First-principles data

* HfSi₄C₅ (No. 119): DFT (PBEsol) (remark: doubtful) c lattice constant 22.68 angstrom
* SrHfO3 (R3m), on the lattice of SrTiO3: LDA (VWN) electron effective mass m* 0.44 mₑ
* CdYCsN₂ (No. 115): DFT (PBEsol) ρ_calc 5.042 g/cm³, ⟨dNN⟩ 2.489 angstrom, lattice parameter a 4.171 angstrom, c lattice constant 6.858 angstrom, Cs-site bond length averaged over the 6 nearest neighbours 3.282 angstrom
* CuEuSrO₄ (No. 107): MACE-MPA-0 (machine-learned potential) bulk modulus K 125 GPa
* ZnCd₂S₂Se (No. 156), +2.4% axial strain in the [112̄0] direction: DFT (PBE) lattice parameter a 4.138 angstrom, c lattice constant 10.12 angstrom, ρ_calc 4.714 g/cm³, ⟨dNN⟩ 2.484 angstrom, minimum first-shell distance around Zn 2.351 angstrom, first-shell Zn bond distance (max.) 2.540 angstrom
* corundum V2O3 (R-3c), -1.2% uniaxial strain along [0001]: DFT (PBEsol) lattice parameter a 4.797 angstrom, c lattice constant 14.06 angstrom, ρ_calc 5.330 g/cm³, ⟨dNN⟩ 1.944 angstrom, minimum first-shell distance around O 1.944 angstrom, first-shell O bond distance (max.) 2.011 angstrom; vs measured: unstrained V2O3 (R-3c): density = 4.87 g/cm³ (293 K); unstrained V2O3 (corundum, R-3c): a = 4.952, c = 14.005 Å (298 K)
* ZnLi₆O₄ (No. 137): LDA+U electron effective mass m* 0.58 mₑ
* ZrSiP₂I₂ (No. 6), pressure: 0.5 GPa: vdW-DF2 computed smallest direct gap 0.801 eV
* β-Si₃N₄ (No. 176): LDA (VWN) computed smallest direct gap 4.287 eV; vs measured: Si3N4 (c (cubic), Fd-3m): band gap = 4.8 eV
* ScAlN2 (R-3m): DFT-LDA computed band gap 0.6 eV
* Mg₂CaSb₂ (No. 164), (101̄0) biaxial strain, ε = +2.4%: PBE0@PBE computed band gap 1.9 eV
* Sn₂ZrBa₃O₉ (No. 123): DFT (PBE) (remark: doubtful: it includes the strain energy of another functional's geometry) E_f -2.5 eV atom⁻¹